Simulation summary

bare Co(0001), ordered monolayer of the phosphonic acid C12H27O3P (R-PO(OH)2 → RPO3H* + ½ H2, R = dodecyl), 3.81 molecules per nm², 1 per cell by r²SCAN+rVV10 on rev-vdW-DF2 geometries (remark: not checked against measurements; uncertain by about 0.2 μB) => FM slab spin moment difference, coated minus uncoated 0.4 μB per molecule